dissociative ionization of gaseous CClBr2I into CClBrI + Br⁺ + 2 e⁻ by electron impact / ωB97M-V//ωB97X-D3(BJ) / thermochemical reaction threshold ΔE(0 K): 13.90 eV
magnesium-doped tetragonal Hf0.5Zr0.5O2 (space group P42/nmc) with Mg on 6.25% of its cation sites and compensating vacancies on 3.12% of its O sites, in-plane lattice fixed to the polar phase's (001) plane at 0% biaxial strain, most stable orientation of this phase, one Hf15Zr15Mg2O62 special quasirandom structure / r2SCAN+rVV10 (remark: the tetragonal cell is distorted, and is tetragonal only on average) / volume per cation site: 33.31 Å3 / mean in-plane stress (tensile positive): 1.5 GPa